Formula	Case	Functional	Mean separation of the defect's boron atom from 2 neighbouring nitrogen atoms [Å]	C–B bond length at the defect [Å]	net μ_spin [μB]
aluminum nitride (AlN)	B substituting for Al complexed with C substituting for N (BAl–CN), charge +2, Cs symmetry	DFT (r2SCAN)	1.508	1.542	1